Crystal, Symmetry, Theory, Surface energy σ [J/m^2]
AlRhSi6(12-32) slab, "R-3, no. 148", DFT-r2SCAN, 1.3
Cs3Se4V(001) slab, "Pnma, no. 62", DFT-r2SCAN, 0.2